{"compound": "AgBrCl", "space_group": "P2/m", "method": "r2SCAN-L", "density of states within about 0.4 eV of the Fermi energy [states/eV per atom]": 0.686}
{"compound": "ScNb2Pt6Ni3", "space_group": "C2/m", "method": "GGA-PBEsol", "density of states within about 0.4 eV of the Fermi energy [states/eV per atom]": 0.781, "Hill shear modulus [GPa]": 102.4, "Hill-averaged Young's modulus [GPa]": 269.3, "Γ-point frequency of the computational cell's topmost phonon branch [1/cm]": 272.6, "formation energy referenced to the P4/mmm phases of ScPt₂Ni and NbPt₂Ni [meV/atom]": -59.49, "νH": 0.315}
{"compound": "Zn2YSi2", "space_group": "P4/mmm", "method": "HSE", "density of states within about 0.4 eV of the Fermi energy [states/eV per atom]": 0.243, "Γ-point frequency of the computational cell's topmost phonon branch [1/cm]": 495.0}
{"compound": "WVMo₂S₈", "space_group": "P-6m2, hexagonal", "system": "on the lattice of WHfMo2S8", "method": "r2SCAN+D3(BJ)", "density of states within about 0.4 eV of the Fermi energy [states/eV per atom]": 0.124, "spin polarisation of the electronic states near the Fermi level [%]": -23.56, "highest spin moment of any atom [μB]": 1.034}
{"compound": "Cu2SiTe2S", "space_group": "Cm", "method": "BEEF-vdW", "density of states within about 0.4 eV of the Fermi energy [states/eV per atom]": 0.309, "formation energy referenced to the Imm2 phases of Cu₂SiS₃ and Cu₂SiTe₃ [meV/atom]": 69.06}
{"compound": "NiAu", "space_group": "R-3m, rhombohedral", "method": "r2SCAN+rVV10", "density of states within about 0.4 eV of the Fermi energy [states/eV per atom]": 0.763, "spin polarisation of the electronic states near the Fermi level [%]": -61.45, "highest spin moment of any atom [μB]": 0.838}
{"compound": "Sc₂Pt₄ZnCd", "space_group": "Cmmm, orthorhombic", "method": "WC", "density of states within about 0.4 eV of the Fermi energy [states/eV per atom]": 0.339}
{"compound": "MgSc4Zr", "space_group": "P4/mmm", "method": "r²SCAN", "density of states within about 0.4 eV of the Fermi energy [states/eV per atom]": 1.363}
{"compound": "La₃Y₃Bi₃Te₂Se", "space_group": "Cm, monoclinic", "method": "GGA-PBEsol", "density of states within about 0.4 eV of the Fermi energy [states/eV per atom]": 0.475}
{"compound": "AlRh₂Ni", "space_group": "P4/mmm, tetragonal", "method": "r²SCAN", "remark": "doubtful: a missing or small moment may come from starting with too little spin, or none", "density of states within about 0.4 eV of the Fermi energy [states/eV per atom]": 0.901}
{"compound": "Hf3STe5", "space_group": "R3", "method": "optB88-vdW", "density of states within about 0.4 eV of the Fermi energy [states/eV per atom]": 0.236}
{"compound": "titanium(IV) telluride", "space_group": "Pbcn, orthorhombic", "method": "HSE", "density of states within about 0.4 eV of the Fermi energy [states/eV per atom]": 0.435}